{"compound": "MgHgTe2", "space_group": "P-4m2, #115", "method": "PBEsol", "energy of mixing from MgTe and HgTe in the F-43m structure [meV/atom]": 12.56}